{"formula": "amorphous Al2O3 with 7.2 OH per nm², carrying the product of MoCl5 → MoCl4* + Cl* (with one of the surface's O pulled off it and onto the Mo in the product's settled form, so that the unit has no bond to the surface)", "case": "H2 adsorbed, 1.11 nm² cell", "xc": "transition-state theory on rev-vdW-DF2//r²SCAN+rVV10", "remark": "not checked against measurements; one patch of a glass that a learned potential made; the precursor's own reaction is doubtful; the slab has a lower form", "log10(k_des/s⁻¹) for molecular desorption at 150 °C": 12.3, "log10(k_des/s⁻¹) for molecular desorption at 250 °C": 12.2, "log10(k_des/s⁻¹) for molecular desorption at 350 °C": 12.2, "log10(k_des/s⁻¹) for molecular desorption at 450 °C": 12.1}